| Formula | Space group | System | Theory | Remark | Result | experiment |
|---|---|---|---|---|---|---|
| BaGaAlTe$_4$ | P4/nbm, No. 125 | (100) surface plane, 4.2 Å film | DFT-LDA | - | ionization potential (IP) 5.22 eV | - |
| HfAuIn | P$\bar{6}$m2, No. 187 | - | GGA-PBEsol | - | elastic Debye temperature θ$_D$ 248.0 K | - |
| TlGeF2Br | P-1 | neutral Tl vacancy, 30-atom cell, from the pure elements | r2SCAN+rVV10 | - | E$_{form}$ 2.58 eV | - |
| ordered Zr$_{0.5}$Ti$_{1.5}$CoNiGe$_2$ | Pm, No. 6 | - | GGA-PBEsol | - | density of states N(E) averaged over approximately E$_F$ ± 0.4 eV 0.745 states/eV per atom; mixing enthalpy with respect to Pmc21 Zr$_2$CoNiGe$_2$ and Pmc21 Ti$_2$CoNiGe$_2$ 11.16 meV/atom | - |
| MgSc$_2$InN | P4/mmm, No. 123 | oxygen dopant on a nitrogen site, 1 in 8 | HSE | - | energy of substitution -2.11 eV | - |
| BaMoSbO$_6$ | P312, No. 149 | neutral native antimony interstitial, 27-atom cell, from the pure elements | rVV10 | doubtful: it includes the strain energy of another functional's geometry | E$_{form}$ 4.98 eV | - |
| Sr$_3$AgIn | Cmcm, No. 63 | (001) surface plane, 11.3 Å film | r2SCAN+D3(BJ)-ATM | doubtful | density of states N(E) averaged over approximately E$_F$ ± 0.2 eV 0.915 states/eV per atom | - |
| VMo$_4$Ge$_3$ | C2/c, No. 15 | neutral molybdenum vacancy, 32-atom cell | r2SCAN+SOC | - | density of states N(E) averaged over approximately E$_F$ ± 0.4 eV 0.612 states/eV per atom | - |
| ZrTi$_3$C$_3$N | R3m, No. 160 | neutral zirconium vacancy, 32-atom cell, from the pure elements | r²SCAN | - | E$_{form}$ 6.48 eV | - |
| Y$_3$CoAl$_3$Sn$_2$ | P$\bar{6}$2m, No. 189 | (10$\bar{1}$0) surface plane, 18.6 Å film | GGA-PBEsol | - | computed E$_{gap}$ 0.00 eV | - |
| scheelite thulium orthovanadate | - | (001) surface plane, 5.5 Å film | N12 | - | maximum local spin moment 1.716 Bohr magnetons | - |
| Sr$_2$AgPdNi$_2$Au$_6$ | C2, No. 5 | - | MACE-MPA-0 (machine-learned potential) | - | mean atomic volume 20.2 Å³/atom | - |
| Pt$_4$MgGa$_5$ | Cm, No. 8 | - | HSE | - | density of states N(E) averaged over approximately E$_F$ ± 0.4 eV 0.217 states/eV per atom; mixing enthalpy with respect to P$\bar{3}$m1 Pt$_2$Mg$_3$ and P$\bar{3}$m1 Pt$_2$Ga$_3$ -37.42 meV/atom | - |
| AgTlS | Pnma | (010) surface, 6.5 Å film | HSE | - | electron affinity (EA) 3.68 eV | - |
| ordered ZnS$_{0.2}$Se$_{0.4}$Te$_{0.4}$ | I$\bar{4}$m2, No. 119 | (100) surface plane, 6.1 Å film | r²SCAN | - | computed E$_{gap}$ 1.88 eV | - |
| CaTiF$_6$ (calcium fluorotitanate) | C2/m, No. 12 | - | TASK | - | computed minimum direct band gap 6.208 eV | - |
| HfZrPt2 | P4mm | - | OFR2 | - | mean atomic volume 18.7 Å³/atom | - |
| Ga4Al2BP7 | R3m | Ge substituting for Al (site 2 of 2), 1 in 6 | r2SCAN+rVV10 | doubtful: the moment doesn't fit the electron count, so bands are partly filled on this k-mesh | computed widest band gap in the vicinity of the Fermi level 1.038 eV; computed occupied-unoccupied gap 0.000 eV | - |
| ZnHfN$_2$ | P3m1, No. 156 | (11$\bar{2}$0) surface plane, 6.5 Å film | HSE12 | - | electron affinity (EA) 1.73 eV | - |
| AlGeO3 | P-31m | (11-20) surface, 7.3 Å film | HSE | - | electron affinity (EA) 4.25 eV | - |
| SrMgInAl2 | Imm2 | neutral O interstitial, 25-atom cell, from the pure elements | GGA-PBEsol | - | E$_{form}$ -3.88 eV | - |
| CuGaTe2 | Fdd2 | - | GGA-PBEsol | - | computed E$_{gap}$ 0.35 eV | CuGaTe2 (chalcopyrite, I-42d): band gap = 1.23 eV |
| MgZrIrAl | F$\bar{4}$3m, No. 216 | (110) surface plane, 4.5 Å film | HSEsol | - | computed E$_{gap}$ 0.26 eV | - |
| Ti3ZnC2 | P63/mmc | neutral Ti vacancy (6-fold site), 48-atom cell | r²SCAN | - | density of states N(E) averaged over approximately E$_F$ ± 0.4 eV 0.523 states/eV per atom | - |
| CoSi (cobalt monosilicide) | P2$_1$/c, No. 14 | - | r²SCAN | - | density of states N(E) averaged over approximately E$_F$ ± 0.4 eV 0.207 states/eV per atom | - |
| Ca$_2$AlGeAs | P2$_1$/m, No. 11 | (010) surface plane, 16.9 Å film | PBEsol+D3(BJ) | - | ionization potential (IP) 3.70 eV | - |
| LaF$_2$I | R$\bar{3}$m, No. 166 | neutral fluorine vacancy (6-fold site), 32-atom cell | HSE06+D3(BJ) | - | computed widest band gap in the vicinity of the Fermi level 2.339 eV; computed occupied-unoccupied gap 1.547 eV; net spin magnetic moment per cell 1 Bohr magnetons; maximum local spin moment 0.076 Bohr magnetons | - |
| CaCuO2 | P4/mmm | Fe substituting for Ca, 1 in 8 | HSE | - | maximum local spin moment 4.153 Bohr magnetons | - |
| Ba3NbFe2O9 | P-3m1 | - | r²SCAN | doubtful | ΔE$_f$ -2.63 eV/atom | - |
| ordered PbS$_{0.375}$Se$_{0.5}$Te$_{0.125}$ | P4/mmm, No. 123 | bromine dopant on a selenium site (site 2 of 2), 1 in 8 | r²SCAN | doubtful | energy of substitution 0.32 eV | - |
| Ba2ZrS2Te2 | I4/mmm | - | TPSS | - | computed occupied-unoccupied gap 0.038 eV | - |
| Ga$_2$SnI$_6$ | R3, No. 146 | free-standing 2D crystal, 4 layers | HSE06+D3 | - | computed minimum direct band gap 2.745 eV; hole eff. mass (directional harmonic avg.) 9.296 m_0 | - |